First-principles data

1. tetragonal MgNbCo2(110) surface (P4/mmm), 4.3 Å film: HSE06 (remark: doubtful) work function φ 4.21 eV
2. tetragonal NaPoSe2(101) surface (I4_1/amd), 16.0 Å film: r2SCAN work function φ 4.17 eV
3. Ti4CoAl3 (Cm), (010) surface, 4.5 Å film: PBEsol work function φ 3.63 eV
4. orthorhombic Ni3Cu2Ga(010) surface (Cmmm), 10.9 Å film: PBEsol work function φ 4.85 eV
5. rhombohedral Sr2FeAuO6(11-20) surface (R-3), 8.4 Å film: HSEsol (remark: not the ground state; doubtful: this k-mesh is coarse for a metal) work function φ 5.89 eV
6. tetragonal TaNiAl2(110) surface (P4/mmm), 6.0 Å film: HSE06 work function φ 4.59 eV
7. trigonal Hf2VCN2(11-20) surface (P3m1), 6.3 Å film: HSE06 work function φ 3.37 eV
8. TiTaWAl (P4mm), (110) surface, 4.6 Å film: PBEsol work function φ 4.89 eV
9. BaSnBi2, thin (001)-oriented layer, about 9 Å thick (on the ordered crystal's own axes), with As for the outermost Bi: rMS-RPBEl (remark: doubtful: the cells may differ in a second way, such as a distortion that only some of them made, so their differences needn't come from the stated change) work function φ 3.57 eV
10. trigonal TaNbCSe2 (P3m1), ultrathin sheet, 3 layers: r2SCAN+D3(BJ) (remark: doubtful: the differences between the cells may be largely numerical noise or rounding) work function φ 5.14 eV
11. hexagonal Fe3Sn(10-10) surface (P6_3/mmc), 4.6 Å film: PBEsol work function φ 4.57 eV
12. CaNiRuGe2 (I-4m2), (100) surface, 4.0 Å film: r2SCAN work function φ 4.38 eV
13. tetragonal SrRhPdP2(100) surface (I-4m2), 4.1 Å film: PBEsol work function φ 3.54 eV
14. rhombohedral CrIr2Pd(11-20) surface (R-3m), 4.0 Å film: PBEsol work function φ 4.67 eV
15. tetragonal TiPd2Zn3(110) surface (P4mm), 9.0 Å film: BEEF-vdW work function φ 4.66 eV
16. rhombohedral Ta6Mo(10-10) surface (R-3), 10.5 Å film: HSE06 work function φ 4.39 eV
17. trigonal Ta4W2Mo3(10-10) surface (P-3m1), 3.9 Å film: PBEsol work function φ 4.33 eV
18. tetragonal Rh5Zn4Si(110) surface (P4/mmm), 8.3 Å film: PBEsol work function φ 4.91 eV
19. Ni3P (trinickel phosphide), thin (001)-oriented layer, about 10 Å thick: HISS work function φ 4.35 eV
20. trigonal Cr2Mn(10-10) surface (P-3m1), 10.2 Å film: BLYP work function φ 3.93 eV
21. tetragonal Cu2O (red copper oxide) (P4_32_12), (100) facet, 3.7 Å film: PBEsol (remark: doubtful: a label or description may not fit the structure that was computed) work function φ 5.22 eV [measured: Cu2O (Pn-3m): work function = 5.15 eV (photoemission)]
22. cubic Y2RuNi(110) surface (Fm-3m), 9.5 Å film: HSE06 work function φ 3.38 eV
23. TaNi (P4/nmm), (001) surface, 17.3 Å film: HISS+SOC work function φ 4.71 eV
24. rhombohedral PtPd2Au(10-10) surface (R-3m), 8.0 Å film: r2SCAN+SOC work function φ 5.21 eV
25. GeC (P-6m2), (11-20) surface, 8.0 Å film: r2SCAN work function φ 4.94 eV
26. cubic TiTaW2(110) surface (F-43m), 4.5 Å film: r2SCAN work function φ 4.53 eV
27. tetragonal TiNbV(110) surface (P4/nmm), 6.7 Å film: HSE12s work function φ 4.60 eV
28. hexagonal VIrGa(10-10) surface (P-62m), 6.2 Å film: HSE06 work function φ 4.51 eV
29. monoclinic Ba2Sr6Ca(100) surface (C2/m), 12.6 Å film: r2SCAN work function φ 2.46 eV
30. Mg2Pd5Al (Pbam), (100) surface, 13.5 Å film: HSE06 work function φ 4.04 eV
31. MoAlSb (I4mm), (100) surface, 5.2 Å film: HSE06 work function φ 4.28 eV
32. rhombohedral SrIrRh2Ga4(10-10) surface (R-3m), 4.8 Å film: HSE06 (remark: doubtful: the cells may differ in a second way, such as a distortion that only some of them made, so their differences needn't come from the stated change) work function φ 3.98 eV